DFT results

With PBEsol ΔSCF on r2SCAN+rVV10 geometries, we obtain for a surface Cu atom (bonded to 9 Cu, and to C of the adsorbate; 0.1 Å above the adsorbate-free surface's top heavy atom; one of 6 alike) beside reacted InMe3 (split into CH3In (on Cu) and 2 × CH3 (on Cu)) on clean Cu(111) (coverage 1.14 × 10¹⁴ cm⁻²) (remark: its lab check passed, but had no case like this; other products may be lower) an EB(Cu 2p3/2) (EF = 0, calibrated to one experimental line) of 932.64 eV and a ΔBE(Cu 2p3/2) vs. the substrate peak of -0.17 eV.